At the HSE06 level, Al on W's site beside a vacancy of S in free-standing monolayer 2H-WS2 (remark: not checked against measurements) shows a binding energy (positive if they attract) (between neutral defects) of 1.22 eV.